Computed values

formula & symmetry & case & method & remark & result \\
\hline
InZnAg$_{2}$ & I-4m2 & - & DFT (PBEsol) & - & electronic DOS in a window of about ±0.2 eV centered on the Fermi energy 0.311 states/eV per atom; mean Fermi speed 9.502 10⁵ m/s; G$_{VRH}$ 20.18 GPa; Hill-averaged Young's modulus 56.43 GPa; single-crystal elastic constant C11 111.2 GPa; single-crystal elastic constant C12 82.06 GPa \\
Sr$_{2}$GeAl$_{7}$ & P-4m2 & - & DFT-LDA & - & electronic DOS in a window of about ±0.2 eV centered on the Fermi energy 0.279 states/eV per atom \\
Hf$_{2}$MoS$_{6}$ & R-3 & - & r²SCAN+rVV10 & - & electronic DOS in a window of about ±0.2 eV centered on the Fermi energy 0.353 states/eV per atom; spin polarization near the Fermi level 99.92 %; G$_{VRH}$ 27.08 GPa; Hill-averaged Young's modulus 66.24 GPa; single-crystal elastic constant C11 138.4 GPa; single-crystal elastic constant C12 29.32 GPa \\
RuTa & Pnma & - & r²SCAN+SOC & - & electronic DOS in a window of about ±0.2 eV centered on the Fermi energy 0.780 states/eV per atom \\
ZrRuRhGa & F-43m & - & r2SCAN meta-GGA & - & electronic DOS in a window of about ±0.2 eV centered on the Fermi energy 0.086 states/eV per atom; directionally averaged bare plasma frequency 1.523 eV; directionally averaged resistivity–mean free path product 94.48 10⁻¹⁶ Ω m² \\
SnV & I4/mmm & - & DFT-LDA & - & electronic DOS in a window of about ±0.2 eV centered on the Fermi energy 0.720 states/eV per atom; mean Fermi speed 3.160 10⁵ m/s \\
Co$_{3}$NiRu$_{2}$Ta$_{2}$ & C2/m & - & HISS+SOC & - & electronic DOS in a window of about ±0.2 eV centered on the Fermi energy 0.239 states/eV per atom \\
MoNbZr & P3m1 & - & WC & - & electronic DOS in a window of about ±0.2 eV centered on the Fermi energy 1.155 states/eV per atom; mean Fermi speed 3.913 10⁵ m/s \\
Ti2CCl2 & P-3m1 & - & HSE06+D3(BJ) & - & electronic DOS in a window of about ±0.2 eV centered on the Fermi energy 0.226 states/eV per atom \\
MoTa$_{2}$Zr & P4/mmm & - & DFT (PBEsol) & - & electronic DOS in a window of about ±0.2 eV centered on the Fermi energy 1.212 states/eV per atom; mean Fermi speed 4.036 10⁵ m/s; G$_{VRH}$ 42.89 GPa; Hill-averaged Young's modulus 118.7 GPa; single-crystal elastic constant C11 285.4 GPa; single-crystal elastic constant C12 128.9 GPa \\
SnCu$_{4}$Co & F-43m & - & DFT (PBEsol) & not the ground state & electronic DOS in a window of about ±0.2 eV centered on the Fermi energy 0.884 states/eV per atom; spin polarization near the Fermi level -42.88 %; G$_{VRH}$ 44.92 GPa; Hill-averaged Young's modulus 122.1 GPa; single-crystal elastic constant C11 188.2 GPa; single-crystal elastic constant C12 122.0 GPa \\
ScSb$_{2}$ & I4/mcm & - & r2SCAN meta-GGA & - & electronic DOS in a window of about ±0.2 eV centered on the Fermi energy 0.632 states/eV per atom; directionally averaged bare plasma frequency 4.066 eV; basal-plane Drude plasma energy ħω_p 3.110 eV; c-axis Drude plasma frequency 5.501 eV; directionally averaged resistivity–mean free path product 16.49 10⁻¹⁶ Ω m²; basal-plane ρλ 25.58 10⁻¹⁶ Ω m² \\
Ga$_{2}$La$_{3}$ & I4/mmm & +3% biaxial strain in the (001) plane & AM05 & - & electronic DOS in a window of about ±0.2 eV centered on the Fermi energy 1.178 states/eV per atom; average in-plane normal stress (+ tensile, − compressive) 1.131 GPa \\
TiZrSSe3 & P3m1 & - & rVV10 & - & electronic DOS in a window of about ±0.2 eV centered on the Fermi energy 0.182 states/eV per atom; G$_{VRH}$ 23.10 GPa; Hill-averaged Young's modulus 57.33 GPa; single-crystal elastic constant C11 111.2 GPa; single-crystal elastic constant C12 26.29 GPa; single-crystal elastic constant C13 12.78 GPa \\
L12 PdNi$_{3}$ & Pm-3m & - & AM05+SOC & - & electronic DOS in a window of about ±0.2 eV centered on the Fermi energy 1.733 states/eV per atom; highest spin magnetic moment among all atomic sites 0.712 μ_B; highest atom-resolved orbital moment m$_{L}$ in absolute value 0.060 μ_B \\
Mn2Ge & P63/mmc & +1% biaxial strain in the (0001) plane, other dimensions held & DFT (PBEsol) & - & electronic DOS in a window of about ±0.2 eV centered on the Fermi energy 0.924 states/eV per atom; spin polarization near the Fermi level -17.92 %; highest spin magnetic moment among all atomic sites 2.268 μ_B; E$_{strained}$ − E$_{unstrained}$ 3.216 meV/atom; average in-plane normal stress (+ tensile, − compressive) 4.356 GPa \\
InMn & P6/mmm & - & HSE06 hybrid DFT & - & electronic DOS in a window of about ±0.2 eV centered on the Fermi energy 0.445 states/eV per atom; spin polarization near the Fermi level -26.04 %; highest spin magnetic moment among all atomic sites 4.250 μ_B \\
WFeMo$_{8}$ & P-1 & - & BEEF-vdW & not the ground state & electronic DOS in a window of about ±0.2 eV centered on the Fermi energy 0.695 states/eV per atom; spin polarization near the Fermi level 9.78 %; highest spin magnetic moment among all atomic sites 2.460 μ_B \\
Rh2PtAl3 & P4/mmm & - & vdW-DF3-opt1 & - & electronic DOS in a window of about ±0.2 eV centered on the Fermi energy 0.440 states/eV per atom \\
Cu$_{2}$SrBa & P4/mmm & - & r2SCAN meta-GGA & - & electronic DOS in a window of about ±0.2 eV centered on the Fermi energy 0.778 states/eV per atom; mean Fermi speed 4.596 10⁵ m/s; directionally averaged bare plasma frequency 4.529 eV; basal-plane Drude plasma energy ħω_p 4.567 eV; c-axis Drude plasma frequency 4.453 eV; directionally averaged resistivity–mean free path product 13.31 10⁻¹⁶ Ω m² \\
Ni$_{5}$Ta & Cmmm & - & DFT (PBEsol) & - & electronic DOS in a window of about ±0.2 eV centered on the Fermi energy 0.806 states/eV per atom; G$_{VRH}$ 101.5 GPa; Hill-averaged Young's modulus 266.5 GPa; VRH Poisson's ratio 0.313; longitudinal wave velocity of the polycrystalline aggregate 5.687 km s⁻¹; aggregate shear-wave velocity V$_{S}$ 2.968 km s⁻¹ \\
PtB (platinum monoboride) & P-3m1 & - & DFT-LDA & - & electronic DOS in a window of about ±0.2 eV centered on the Fermi energy 0.095 states/eV per atom \\
SrZn2GaSi & I4mm & +2.4% uniaxial strain along [100], other dimensions held & r²SCAN+D4 & - & electronic DOS in a window of about ±0.2 eV centered on the Fermi energy 0.240 states/eV per atom; E$_{strained}$ − E$_{unstrained}$ 4.163 meV/atom; σ$_{uniaxial}$ (tensile > 0) 2.901 GPa \\
In$_{3}$Ba$_{2}$Ge & R-3m & - & r2SCAN meta-GGA & - & electronic DOS in a window of about ±0.2 eV centered on the Fermi energy 0.413 states/eV per atom; G$_{VRH}$ 25.70 GPa; Hill-averaged Young's modulus 63.30 GPa; single-crystal elastic constant C11 77.44 GPa; single-crystal elastic constant C12 25.37 GPa; single-crystal elastic constant C13 22.13 GPa \\